Computed values

Task: estimate the r²SCAN result for MoCoP [Pnma].
Answer: volumetric mass density 8.61 g/cm^3, signed distance to the hull of all other phases (positive above) -84 meV atom⁻¹, E$_{coh}$ 5.14 eV per atom and N(E$_F$) 0.36 per eV per atom

Q: What does r²SCAN give for Ba$_6$Sc$_2$Ga$_4$O$_{15}$ [P2/c]?
A: The average volume per atom is 15.4 Å3/atom.

Q: What does HSE give for Ho$_2$CTe [R-3m] (remark: 4f levels left out)?
A: The calculated band gap is 0.00 eV.

Task: estimate the r²SCAN result for the (21-30) CoZn$_3$ surface [P6$_3$/mmc].
Answer: E$_{vac}$ − E$_F$ 4.40 eV

Task: estimate the r2SCAN+rVV10 result for Al3Se [R-3m].
Answer: net spin moment 0.00 μB per atom

Task: estimate the r²SCAN result for Sr$_2$SnS$_4$ [Ama2].
Answer: formation energy -1.63 eV per atom

Task: estimate the an optimally tuned hybrid (PBE-based, with a spin-orbit correction) result for Ca2Sn3O8 [C2/m].
Answer: calculated E$_g$,dir − E$_g$,fund (OT hybrid functional) 0.28 eV

Task: estimate the r²SCAN result for CaRu$_3$B$_2$ [P6/mmm] (remark: the magnetic order is undecided).
Answer: net spin moment 0.28 μB per atom